Computed values

| crystal | symmetry | case | functional | remark | ΔEf [eV] |
|---|---|---|---|---|---|
| rhombohedral BaMgAuAg | No. 160 | neutral vacancy on the magnesium sublattice, relative to the pure elements, supercell of 32 atoms | PET-MAD-S 1.6 (machine-learned potential) | - | 1.2 |
| InGa6Sb7 | R3m | neutral In-on-Sb antisite (site 3 of 7), 42-atom cell, from the pure elements | MS1 | doubtful: it includes the strain energy of another functional's geometry | 1.2 |
| monoclinic NbVMo8Si6 | No. 5 | neutral niobium-on-molybdenum antisite, relative to the pure elements, supercell of 32 atoms | PBEsol | - | -0.4 |
| trigonal Ga3Al5N7P | No. 156 | neutral aluminum-on-gallium antisite (site 1 of 3), relative to the pure elements, supercell of 48 atoms | PBEsol | - | -1.7 |
| YRu6P4 | P-6m2 | neutral P vacancy (9-fold site), 33-atom cell, from the pure elements | HSE06 | doubtful: it includes the strain energy of another functional's geometry | 6.7 |
| hexagonal Sr3FeN3 | No. 176 | neutral vacancy on the nitrogen sublattice, relative to the pure elements, supercell of 28 atoms | r²SCAN | - | 2.4 |
| monoclinic Ga2AlB3As6 | No. 8 | neutral vacancy on the boron sublattice (site 3 of 3), relative to the pure elements, supercell of 48 atoms | HSE06 | doubtful: it includes the strain energy of another functional's geometry | 2.3 |
| rhombohedral Au2In2SnBi | No. 160 | neutral tin-on-bismuth antisite, relative to the pure elements, supercell of 24 atoms | PET-OMAD-S (machine-learned potential) | - | -0.2 |
| tetragonal NiAl4 | No. 139 | neutral nickel-on-aluminum antisite (13-fold site), supercell size: 45 atoms, chemical potential limit: Al-rich | HSE06 | doubtful: it includes the strain energy of another functional's geometry | 1.0 |
| monoclinic Ca2Au3Sn2 | No. 12 | neutral vacancy on the calcium sublattice (next to 7 Au, 1 Ca and 6 Sn), relative to the pure elements, supercell of 42 atoms | HSE06 | doubtful: it includes the strain energy of another functional's geometry | 2.6 |
| hexagonal LaZnSi | No. 194 | neutral interstitial carbon atom, relative to the pure elements, supercell of 36 atoms | HSE06 | doubtful: it includes the strain energy of another functional's geometry | 1.5 |
| trigonal VMo2CrN4 | No. 156 | neutral vacancy on the vanadium sublattice, relative to the pure elements, supercell of 32 atoms | HSE06 | doubtful: it includes the strain energy of another functional's geometry | 1.8 |